Computed values

* clean Cu(100) surface, surface Cu atom (bonded to H and 8 Cu, and to Si of the adsorbate; 0.1 Å above the adsorbate-free surface's top heavy atom; Cu-Cu 2.47 to 2.68 Å, Cu-adsorbate Si 2.38 Å; one of 2 alike) beside reacted SiH4 (split into SiH2 (on Cu) and 2 × H (on Cu)), coverage 0.99 × 10¹⁴ cm⁻²: PBEsol ΔSCF on r2SCAN+rVV10 geometries (remark: its lab check passed, but had no case like this; other products may be lower) core-level Cu 2p3/2 binding energy (from the Fermi level, calibrated to one measured line) 933.09 eV, core-level Cu 2p3/2 binding-energy shift (relative to the substrate's own line) 0.28 eV